First-principles data

Formula  Symmetry  Theory  Result
c-boron nitride  -  WC  mean electron effective mass 0.38 electron masses
tetragonal Ti2HfCN2  #107  SevenNet-l3i5 (machine-learned potential)  formation energy -1.52 eV per atom